Relaxed structures from a DFT study of the gas-phase protolysis Ru(Me-amd)2(CO)2 + CH3CH(CH3)OH → Ru(CH3CH(CH3)O)(Me-amd)(CO)2 + HMe-amd; HMe-amd: N,N'-dimethylacetamidine, Me-amd: N,N'-dimethylacetamidinate

They can include metastable forms and fragments. Learned potentials proposed many of the starting structures.

A free molecule (9 C, 16 H, 2 N, 3 O and 1 Ru atoms, singlet), relaxed in ωB97X-D3(BJ):
31
pbc="F F F"
Ru 0.213 0.127 -0.733
C -3.999 0.354 -0.367
H -3.852 1.444 -0.328
H -4.906 0.142 -0.956
H -4.158 -0.007 0.662
C -2.773 -0.324 -0.972
H -2.635 0.062 -2.002
C -2.938 -1.841 -1.038
H -3.068 -2.248 -0.022
H -2.047 -2.313 -1.484
H -3.814 -2.125 -1.645
O -1.641 0.015 -0.19
C 3.497 -0.573 -0.785
H 3.352 -1.536 -1.303
H 3.863 0.152 -1.535
H 4.294 -0.715 -0.037
N 2.265 -0.133 -0.187
C 2.094 0.276 1.065
C 3.166 0.309 2.119
H 3.567 -0.701 2.295
H 4 0.95 1.796
H 2.772 0.699 3.065
N 0.829 0.641 1.234
C 0.219 1.112 2.453
H 0.55 2.131 2.725
H -0.869 1.14 2.295
H 0.414 0.443 3.31
C 0.055 -0.685 -2.424
O 0.025 -1.188 -3.452
C 0.65 1.689 -1.536
O 0.876 2.706 -2.02

The products' complex (13 C, 26 H, 4 N, 3 O and 1 Ru atoms, singlet), relaxed in ωB97X-D3(BJ):
47
pbc="F F F"
Ru 1.401 0.412 0.131
C -1.037 1.973 1.803
H -1.136 2.698 0.982
H -1.91 1.297 1.754
H -1.093 2.54 2.75
N 0.216 1.277 1.664
C 0.674 0.4 2.54
C -0.001 0.031 3.829
H -0.642 0.844 4.195
H 0.733 -0.221 4.606
H -0.632 -0.855 3.653
N 1.778 -0.181 2.081
C 2.275 -1.436 2.589
H 1.635 -2.287 2.292
H 3.284 -1.613 2.188
H 2.353 -1.433 3.69
C -3.05 0.564 -1.108
H -3.505 1.526 -0.816
H -3.432 0.284 -2.105
H -3.401 -0.196 -0.394
N -1.607 0.589 -1.041
C -0.797 1.33 -1.803
C -1.41 2.222 -2.858
H -2.481 2.372 -2.684
H -0.921 3.204 -2.876
H -1.29 1.767 -3.854
N 0.497 1.263 -1.621
C 1.368 1.999 -2.529
H 0.993 2.023 -3.563
H 1.524 3.04 -2.192
H 2.352 1.513 -2.553
C 2.621 1.812 0.276
O 3.373 2.666 0.414
C 2.617 -0.617 -0.849
O 3.391 -1.249 -1.413
C -0.119 -2.335 -1.84
H 0.108 -3.318 -2.286
H -1.168 -2.088 -2.072
H 0.519 -1.58 -2.324
C 0.106 -2.344 -0.323
H 1.14 -2.707 -0.137
C -0.85 -3.317 0.367
H -0.66 -3.332 1.452
H -0.743 -4.343 -0.023
H -1.893 -2.993 0.211
O -0.061 -1.07 0.244
H -1.116 -0.131 -0.447

The reactants' complex (13 C, 26 H, 4 N, 3 O and 1 Ru atoms, singlet), relaxed in ωB97X-D3(BJ):
47
pbc="F F F"
Ru 1.272 -1.731 -0.246
C 1.591 0.833 1.902
H 2.014 1.404 1.062
H 0.789 1.445 2.347
H 2.394 0.705 2.653
N 1.102 -0.428 1.406
C 0.312 -1.253 2.076
C -0.357 -0.9 3.373
H 0.383 -0.496 4.08
H -0.847 -1.766 3.835
H -1.11 -0.118 3.185
N 0.198 -2.395 1.41
C -0.771 -3.433 1.633
H -1.661 -3.31 0.987
H -0.324 -4.412 1.398
H -1.118 -3.467 2.679
C 2.966 0.214 -2.287
H 3.477 -0.559 -2.889
H 2.78 1.084 -2.938
H 3.665 0.529 -1.495
N 1.762 -0.308 -1.7
C 0.516 -0.033 -2.023
C 0.071 0.826 -3.176
H 0.87 1.496 -3.516
H -0.226 0.187 -4.024
H -0.799 1.434 -2.891
N -0.321 -0.667 -1.195
C -1.689 -0.982 -1.535
H -2.271 -1.133 -0.614
H -2.181 -0.174 -2.103
H -1.763 -1.908 -2.137
C 2.904 -2.376 0.399
O 3.918 -2.747 0.783
C 1.114 -3.13 -1.478
O 0.987 -4.006 -2.209
C -2.862 3.072 0.755
H -2.506 3.44 1.731
H -3.14 3.939 0.136
H -3.76 2.459 0.926
C -1.777 2.246 0.082
H -2.167 1.883 -0.89
C -0.508 3.057 -0.176
H 0.279 2.425 -0.616
H -0.122 3.47 0.77
H -0.706 3.892 -0.867
O -1.513 1.131 0.925
H -0.866 0.561 0.472

A free molecule (9 C, 16 H, 2 N, 3 O and 1 Ru atoms, singlet), relaxed in ωB97X-V:
31
pbc="F F F"
Ru 0.259 0.311 -0.771
C -3.944 0.318 -0.348
H -3.839 1.414 -0.354
H -4.85 0.048 -0.918
H -4.076 -0.009 0.697
C -2.697 -0.334 -0.943
H -2.591 0.013 -1.992
C -2.8 -1.859 -0.944
H -2.893 -2.229 0.091
H -1.898 -2.312 -1.39
H -3.676 -2.204 -1.52
O -1.571 0.079 -0.191
C 3.425 -0.609 -0.787
H 3.282 -1.708 -0.756
H 3.596 -0.327 -1.838
H 4.345 -0.371 -0.225
N 2.285 0.108 -0.274
C 2.059 0.36 1.011
C 3.063 0.152 2.111
H 3.212 -0.925 2.295
H 4.036 0.582 1.829
H 2.73 0.623 3.046
N 0.813 0.781 1.17
C 0.16 1.135 2.406
H 0.404 2.167 2.723
H -0.927 1.077 2.242
H 0.413 0.447 3.232
C 0.112 -0.505 -2.467
O 0.084 -1.019 -3.491
C 0.647 1.887 -1.58
O 0.837 2.912 -2.063
